DFT results

crystal, symmetry, system, method, result
PbHg3Te4, Amm2, -, DFT (PBEsol), formation energy -0.11 eV/atom
Mo5Cr, C2/m, +1% uniaxial strain along [010], MACE-MPA-0 (machine-learned potential), volume 15.2 Å³/atom
Zr3Pt2NiSi3, P3m1, -, DFT (r2SCAN), elastic constant C13 108.6 GPa; elastic constant C33 272.2 GPa; elastic constant C44 72.04 GPa; Poisson's ratio (Hill average) 0.303; longitudinal speed of sound in a polycrystal 5.624 km/s; transverse speed of sound in a polycrystal 2.992 km/s
Ir3RuS8, R-3, -, SevenNet-0 (machine-learned potential), bulk modulus 139 GPa
Na2Zn2SbAs, P-4m2, -, DFT (PBEsol), elastic constant C11 64.90 GPa; elastic constant C12 37.28 GPa; elastic constant C13 25.59 GPa; elastic constant C33 78.30 GPa; elastic constant C44 -1.79 GPa
Cr2Al9, P2_1/c, -, PBEsol+SOC, net magnetic moment 0.11 μB/atom
Ta7Mo, R-3m, under uniaxial strain of +1.2% in the [1-100] direction, DFT (r2SCAN), lattice constant a 4.673 Å; lattice constant c 22.79 Å; density 15.89 g/cm³; mean distance to the nearest neighbour 2.807 Å; shortest distance from Mo to its first shell of neighbours 2.787 Å; longest distance from Mo to its first shell of neighbours 2.859 Å
Mn2GeCl6, C2/m, +−+− spin arrangement, OFR2, largest spin moment on one atom 4.485 μB; energy relative to the parallel start -2.693 meV per Mn atom